First-principles data

Q: What does rev-vdW-DF2 give for the reaction Ti(N(CH3)2)2* → Ti(N(CH3)2)* + N(CH3)2* on Si-terminated C49-TiSi2(021) (axes a < c < b)?
A: The Ti-N bond length in the transition state (breaking bond) is 2.90 Å, the abs(ν_imag) at the TS, rigid slab is 53 cm-1, the net atomic Bader charges summed over the adsorbate in the transition state is 0.23 e and the zero-point energy correction to the forward activation energy is -0.03 eV.

Q: What does rev-vdW-DF2 give for the reaction Ti(CH3NCH2)(N(CH3)2)2(Cp)* → Ti(N(CH3)2)2(Cp)* + CH3NCH2* on Al-terminated γ-TiAl(110) (remark: the program warned about an electronic state)?
A: The Ti-N bond length in the transition state (breaking bond) is 2.92 Å, the abs(ν_imag) at the TS, rigid slab is 49 cm-1, the net atomic Bader charges summed over the adsorbate in the transition state is -2.06 e and the zero-point energy correction to the forward activation energy is -0.02 eV.

Q: What does rev-vdW-DF2 give for Ti(NH)Br* dissociation into TiBr* and NH* on the N/Ti-terminated TiN(100) surface (remark: the saddle has no imaginary mode on a rigid slab)?
A: The Ti-N bond length in the transition state (breaking bond) is 4.29 Å, the net atomic Bader charges summed over the adsorbate in the transition state is -0.55 e and the zero-point energy correction to the forward activation energy is -0.01 eV.